With r2SCAN meta-GGA, we obtain for Zn(Ge) in Cu2 Ge1 S3 in Imm2, No. 44 (1 in 5) a D(E) averaged from about 0.4 eV below to about 0.4 eV above E_F of 0.311 states/eV per atom.

With HSE06 hybrid DFT, we obtain for a neutral H interstitial in La5Zn3 in P4/mmm (32-atom cell) a D(E) averaged from about 0.4 eV below to about 0.4 eV above E_F of 0.795 states/eV per atom.

Calculations on Pd(Sb) (q = 0) in Pd3 S2 Sb2 in I213, No. 199 (28-atom cell) with MS1 (remark: doubtful: the cells may differ in a second way, such as a distortion that only some of them made, so their differences needn't come from the stated change) yield a D(E) averaged from about 0.4 eV below to about 0.4 eV above E_F of 0.322 states/eV per atom.

With rMS-RPBEl, we obtain for Mo substituting for Nb (site 3 of 3) in Nb3WV2C6 in Pm (1 in 6) a D(E) averaged from about 0.4 eV below to about 0.4 eV above E_F of 0.430 states/eV per atom.

Calculations on Co1 Ga3 Zr8 in P422, No. 89 with DFT (PBEsol) yield a D(E) averaged from about 0.4 eV below to about 0.4 eV above E_F of 1.224 states/eV per atom, a shear modulus (VRH average) of 23.54 GPa, an isotropic Young's modulus in the Voigt–Reuss–Hill (VRH) scheme of 66.19 GPa, a highest Γ-point phonon frequency of the simulation cell of 240.0 1/cm, an alloy formation enthalpy from the I4/mcm parent compounds Zr2Co and Zr2Ga of 39.36 meV per atom and an isotropic Poisson ratio (VRH) of 0.406.

Calculations on Ir(Pt) in B1 Pt2 in P63/mmc, No. 194 (1 in 16) with DFT (PBEsol) yield a D(E) averaged from about 0.4 eV below to about 0.4 eV above E_F of 0.501 states/eV per atom.

With r2SCAN+rVV10, we obtain for ordered ScZr0.5Ti1.5MnP2 in Cm, No. 8 (remark: doubtful) a D(E) averaged from about 0.4 eV below to about 0.4 eV above E_F of 0.588 states/eV per atom, a DOS spin polarization near E_F of 9.14 % and a highest spin magnetic moment among all atomic sites of 3.915 μ_B.

With r2SCAN meta-GGA, we obtain for C(i) (q = 0) in Au1 Ru2 Sc3 in P4/mmm, No. 123 (24-atom cell) a D(E) averaged from about 0.4 eV below to about 0.4 eV above E_F of 0.419 states/eV per atom.